{"compound": "Y6AsBi3Sb2", "space_group": "C2", "method": "r²SCAN", "shortest distance from Sb to its first shell of neighbours [Å]": 3.087, "longest distance from Sb to its first shell of neighbours [Å]": 3.158}
{"compound": "Sb2Te3", "space_group": "R-3c, no. 167", "system": "under uniaxial strain of +2% in the [1-100] direction, other dimensions fixed", "method": "r²SCAN", "remark": "doubtful: the cells may differ in a second way, such as a distortion that only some of them made, so their differences needn't come from the stated change", "shortest distance from Sb to its first shell of neighbours [Å]": 2.932}
{"compound": "In6N2P3Sb", "space_group": "Pm, no. 6", "method": "r²SCAN", "shortest distance from Sb to its first shell of neighbours [Å]": 2.745, "longest distance from Sb to its first shell of neighbours [Å]": 2.770}
{"compound": "SbSe2", "space_group": "C2/m", "method": "HSE06+D3", "shortest distance from Sb to its first shell of neighbours [Å]": 2.568, "longest distance from Sb to its first shell of neighbours [Å]": 2.884}
{"compound": "SbAs3Se6", "space_group": "P21/m, no. 11", "method": "HSE06+D3", "shortest distance from Sb to its first shell of neighbours [Å]": 2.650, "longest distance from Sb to its first shell of neighbours [Å]": 2.661}
{"compound": "SbAlCl6", "space_group": "C2/m, no. 12", "method": "HSE06+D3", "shortest distance from Sb to its first shell of neighbours [Å]": 2.317, "longest distance from Sb to its first shell of neighbours [Å]": 2.317}
{"compound": "In3Al2PSb4", "space_group": "C2, no. 5", "method": "HSE", "shortest distance from Sb to its first shell of neighbours [Å]": 2.674, "longest distance from Sb to its first shell of neighbours [Å]": 2.829}
{"compound": "Ga8P4As3Sb", "space_group": "P3m1, no. 156", "system": "-1% strain applied along the [11-20] axis", "method": "r²SCAN", "remark": "doubtful: the k-mesh, or the interpolation on it, may be too coarse", "shortest distance from Sb to its first shell of neighbours [Å]": 2.529, "longest distance from Sb to its first shell of neighbours [Å]": 2.642}
{"compound": "ordered LaP0.8Sb0.2", "space_group": "C2/m, no. 12", "method": "GGA-PBEsol", "shortest distance from Sb to its first shell of neighbours [Å]": 3.138, "longest distance from Sb to its first shell of neighbours [Å]": 3.162}
{"compound": "Ga4Al4AsPSb6", "space_group": "Cm, no. 8", "method": "r²SCAN", "shortest distance from Sb to its first shell of neighbours [Å]": 2.626, "longest distance from Sb to its first shell of neighbours [Å]": 2.680}
{"compound": "Sb4As2TeS3", "space_group": "Cm, no. 8", "method": "HSE06+D3", "shortest distance from Sb to its first shell of neighbours [Å]": 2.416, "longest distance from Sb to its first shell of neighbours [Å]": 2.816}
{"compound": "Bi3SbSeTe5", "space_group": "Pm, no. 6", "method": "HSE06+D3", "shortest distance from Sb to its first shell of neighbours [Å]": 2.936, "longest distance from Sb to its first shell of neighbours [Å]": 3.169}
{"compound": "InAl5Sb6", "space_group": "Pm, no. 6", "method": "GGA-PBEsol", "shortest distance from Sb to its first shell of neighbours [Å]": 2.646, "longest distance from Sb to its first shell of neighbours [Å]": 2.804}
{"compound": "Ca2ZnNSb", "space_group": "P21/m, no. 11", "method": "HSE", "shortest distance from Sb to its first shell of neighbours [Å]": 2.574, "longest distance from Sb to its first shell of neighbours [Å]": 2.574}
{"compound": "Sr4MgZnSb4", "space_group": "Cm, no. 8", "method": "r²SCAN", "shortest distance from Sb to its first shell of neighbours [Å]": 2.782, "longest distance from Sb to its first shell of neighbours [Å]": 3.459}